First-principles data

Crystal	Space group	Method	Result
Ba<sub>2</sub>Au<sub>3</sub>Sn<sub>4</sub>Bi	P-4m2	r2SCAN	DOS at the Fermi level 0.34 per eV per atom
CsPa<sub>2</sub>O<sub>6</sub>	Fd-3m	r2SCAN	intensity reflection coefficient at 450 nm 7 %; intensity reflection coefficient at 550 nm 5 %; intensity reflection coefficient at 633 nm 6 %; intensity reflection coefficient at 650 nm 7 %